Calculated properties

| Crystal | Space group | Method | Remark | net magnetic moment μ [Bohr magnetons per atom] |
|---|---|---|---|---|
| NaZnAs | P4/nmm, #129 | r2SCANh | - | 0.0 |
| Hf3GaC2 | P63/mmc | DFT (r2SCAN) | - | 0.0 |
| cadmium germanium diphosphide chalcopyrite | - | DFT (r2SCAN) | - | 0.0 |
| Sr2Ag(AsO4)2 | C2/m, #12 | DFT (r2SCAN) | - | 0.0 |
| Y17CoZr6O36 | P1, #1 | DFT (r2SCAN) | the magnetic order is undecided | 0.0 |
| In27P26N | F-43m, #216 | r2SCAN+rVV10 | - | 0.0 |
| Hf5NiPb3 | P63/mcm | r2SCAN+rVV10 | - | 0.0 |
| RbHCl2 | I4/mcm, #140 | r2SCAN+rVV10 | - | 0.0 |
| Nb3AuZn | P2_13, #198 | DFT (r2SCAN) | - | 0.0 |
| CuV(PO4)2 | P-1, #2 | r2SCAN+U+rVV10 | - | 0.0 |
| CeTeO5 | C2/c | DFT (r2SCAN) | - | 0.0 |
| Zn16Si8O31S | P1, #1 | r2SCANh | - | 0.0 |
| zinc carbodiimide | R-3m, #166 | r2SCAN+rVV10 | - | 0.0 |
| Ba2PdGa | R3m, #160 | r2SCAN+rVV10 | the magnetic order is undecided | 0.2 |
| CaTi2SnO6 | Pmc21 | hybrid DFT (HSE06) | - | 0.0 |
| Ba24FeSn7O40 | C2, #5 | r2SCANh | the magnetic order is undecided | 0.1 |
| HfCuSi2 | P4/nmm | DFT (r2SCAN) | - | 0.0 |
| CaLaFeTiO6 | Pc, #7 | DFT (r2SCAN) | - | 0.0 |
| CuV2Te4 | Pm, #6 | DFT (r2SCAN) | - | 0.5 |
| CeFe6Ga6 | Immm, #71 | DFT (r2SCAN) | - | 1.0 |
| Rh3Al4 | R-3m, #166 | DFT (r2SCAN) | - | 0.0 |
| Au4Hg9 | I-43m, #217 | DFT (r2SCAN) | - | 0.0 |
| Ca2Pd2Bi | Immm, #71 | r2SCAN+rVV10 | - | 0.0 |
| NbSeOF7 | Pnma | r2SCAN+rVV10 | - | 0.0 |
| Ho5Sb4Se | I4/m | r2SCAN+rVV10 | 4f moments left out | 0.0 |
| MnZr3Se8 | R-3m, #166 | r2SCAN+rVV10 | - | 0.3 |
| K8Li8Pb7RhF48 | C2, #5 | PBE0 | the magnetic order is undecided | 0.0 |
| GeAsSe | Pnna, #52 | r2SCAN+rVV10 | - | 0.0 |
| La2Zn17 | R-3m, #166 | DFT (r2SCAN) | - | 0.0 |
| Ca7W4O19 | C2/m, #12 | DFT (r2SCAN) | - | 0.0 |
| Th2Al3Si | P6/mmm, #191 | DFT (r2SCAN) | - | 0.0 |
| Li2TcF6 | P4_2/mnm, #136 | r2SCAN+rVV10 | the magnetic order is undecided | 0.0 |